{"formula": "Y2ScSb2", "sg": "P4/mbm", "xc": "r2SCAN+rVV10", "closest Sc–Sb contact distance [Å]": 3.01, "closest Y–Sb contact distance [Å]": 3.03}
{"formula": "Rh2AuZn3", "sg": "P4/mmm", "xc": "r2SCAN", "closest Rh–Zn contact distance [Å]": 2.56, "closest Au–Zn contact distance [Å]": 2.72}
{"formula": "Ti3IrPdIn3", "sg": "P-6", "xc": "r2SCAN", "closest Ti–Ir contact distance [Å]": 2.63, "closest Ti–Pd contact distance [Å]": 2.77, "closest Pd–In contact distance [Å]": 2.84}
{"formula": "TlNpSnCl6", "sg": "P-31c", "xc": "r2SCAN+U", "closest Np–Cl contact distance [Å]": 2.77, "closest Sn–Cl contact distance [Å]": 2.84, "closest Tl–Cl contact distance [Å]": 3.23}
{"formula": "V4Si2C", "sg": "Pbam", "xc": "r2SCAN", "closest V–C contact distance [Å]": 2.01, "closest V–Si contact distance [Å]": 2.48}
{"formula": "fluorite-type platinum dialuminide", "sg": "Fm-3m", "xc": "r2SCAN", "closest Pt–Al contact distance [Å]": 2.56}
{"formula": "Zr2NiAl", "sg": "P-1", "xc": "r2SCAN", "closest Ni–Al contact distance [Å]": 2.45, "closest Zr–Ni contact distance [Å]": 2.59}
{"formula": "Cs2HgSiTe4", "sg": "I-42m", "xc": "r2SCAN+rVV10", "closest Si–Te contact distance [Å]": 2.55, "closest Hg–Te contact distance [Å]": 2.88, "Cs–Cs nearest-neighbor distance [Å]": 3.69}
{"formula": "Pd10Au11Sn3", "sg": "P4mm", "xc": "r2SCAN", "closest Pd–Sn contact distance [Å]": 2.76, "closest Pd–Au contact distance [Å]": 2.81, "Pd–Pd nearest-neighbor distance [Å]": 2.81, "Au–Au nearest-neighbor distance [Å]": 2.86}
{"formula": "VMnRuGa", "sg": "P4mm", "xc": "r2SCAN", "closest V–Mn contact distance [Å]": 2.59, "closest Ru–Ga contact distance [Å]": 2.60}
{"formula": "MnFeTi(PO4)3", "sg": "R3c", "xc": "r2SCAN+U", "closest P–O contact distance [Å]": 1.51, "closest Ti–O contact distance [Å]": 1.88, "closest Fe–O contact distance [Å]": 1.92, "closest Mn–O contact distance [Å]": 2.21}
{"formula": "LiInSnO4", "sg": "Imma", "xc": "r2SCAN", "closest Li–O contact distance [Å]": 2.03, "closest Sn–O contact distance [Å]": 2.07, "closest In–O contact distance [Å]": 2.17}
{"formula": "HfTi4Rh", "sg": "C2/m", "xc": "r2SCAN", "closest Ti–Rh contact distance [Å]": 2.55, "Ti–Ti nearest-neighbor distance [Å]": 2.68, "closest Hf–Rh contact distance [Å]": 2.75}
{"formula": "MgHfGa", "sg": "P6_3/mmc", "xc": "r2SCAN", "closest Mg–Ga contact distance [Å]": 2.63, "closest Hf–Ga contact distance [Å]": 3.05}
{"formula": "K4Ba3PaO8", "sg": "C2/m", "xc": "r2SCAN", "closest Pa–O contact distance [Å]": 2.23, "closest Ba–O contact distance [Å]": 2.44, "closest K–O contact distance [Å]": 2.76}
{"formula": "C16H16FN3O4", "sg": "P-1", "xc": "r2SCAN+rVV10", "C–C nearest-neighbor distance [Å]": 1.38}
{"formula": "PuAm2O6", "sg": "P-3m1", "xc": "r2SCAN", "closest Pu–O contact distance [Å]": 2.26, "closest Am–O contact distance [Å]": 2.33}
{"formula": "Sc3IrPd2", "sg": "Cmmm", "xc": "r2SCAN", "closest Sc–Ir contact distance [Å]": 2.79, "closest Sc–Pd contact distance [Å]": 2.81}
{"formula": "Y5In4", "sg": "P6_3/mcm", "xc": "r2SCAN", "closest Y–In contact distance [Å]": 3.14, "Y–Y nearest-neighbor distance [Å]": 3.34}
{"formula": "C3H12N12O2", "sg": "P-1", "xc": "r2SCAN+rVV10", "closest H–N contact distance [Å]": 1.01, "closest C–H contact distance [Å]": 1.09, "closest O–N contact distance [Å]": 1.25, "N–N nearest-neighbor distance [Å]": 1.29, "closest C–N contact distance [Å]": 1.33}
{"formula": "Na2LiRhH6", "sg": "P-3m1", "xc": "r2SCAN", "closest Rh–H contact distance [Å]": 1.66, "closest Li–H contact distance [Å]": 2.00, "closest Na–H contact distance [Å]": 2.38}
{"formula": "TeAt2", "sg": "P1", "xc": "r2SCAN+rVV10", "Te–Te nearest-neighbor distance [Å]": 2.81, "closest Te–At contact distance [Å]": 2.88, "At–At nearest-neighbor distance [Å]": 3.30}
{"formula": "MgNi10P3", "sg": "Fm-3m", "xc": "r2SCAN", "closest Ni–P contact distance [Å]": 2.14, "closest Mg–Ni contact distance [Å]": 2.55}
{"formula": "SrCaCu2Sb2", "sg": "P-3m1", "xc": "r2SCAN", "closest Cu–Sb contact distance [Å]": 2.58, "closest Ca–Cu contact distance [Å]": 3.25, "closest Sr–Sb contact distance [Å]": 3.41}